Calculated properties

Compound	Space group	Method	Remark	K0 [GPa]
KMo3Te3	P63/m	HSE06	-	28
FeCuSb2Te2	Pmc21	PBEsol	not the ground state	48
Y4InSe3	I4/mmm	PBEsol	-	74
AuV₄C₃	#194	PET-OMat-S (machine-learned potential)	-	214
Fe7Co	Fmmm	PET-OMat-S (machine-learned potential)	-	60
Hg2SeS	P21/m	r2SCAN+D3(BJ)	-	23
Al2SSe2	Imm2	PET-OMAD-S+D3(BJ) (machine-learned potential)	-	39
RbLaTl2Br6	R3	PBEsol	-	13
CoPd2	I4/mmm	MACE-MPA-0 (machine-learned potential)	-	177
NiCo₂PdGe₂	#156	PBEsol	-	204
GaZn₃Y₄	#166	PBEsol	-	69
SrGeN₂	#122	PBEsol	-	117
Sn₃In₅Au₄	#121	PBEsol	-	71
AuMnSe₄	#10	PBEsol	-	43
W₂ZnMgN₄	#44	PET-OMAD-S (machine-learned potential)	-	260
RhLaSb₂	#129	PBEsol	-	79